amorphous SiO₂ surface with a Si-CH₃ density of 4.1 nm⁻², reaction Mo(CO)6 → MoC6O6(CH3)* (in which the surface's Si-C bond parts, with what it took from the surface in brackets), 1.45 nm² cell, gas at 10 Pa by transition-state theory on HSE06-D3(BJ)//r2SCAN+rVV10 (remark: r2SCAN+rVV10 missed its lab check on sticking probabilities; may include the release of crowding strain; one patch of a glass that a learned potential made; the slab may have a lower form; with estimated vibrations) => log10(net TOF / s⁻¹) at 150 °C, without competing reactions -35.3, log10(net TOF / s⁻¹) at 250 °C, without competing reactions -28.4, log10(net TOF / s⁻¹) at 350 °C, without competing reactions -23.7, log10(net TOF / s⁻¹) at 450 °C, without competing reactions -20.2